Simulation summary

an isolated pair of neutral Ta and Bi atoms, lowest electronic state found, relative to the separate atoms
functional: scalar-relativistic MP2
remark: not checked against measurements; lacks spin-orbit coupling, which matters here
interatomic potential at 2 Å: 2.148 eV
interatomic potential at 2.2 Å: -1.611 eV
interatomic potential at 2.4 Å: -2.827 eV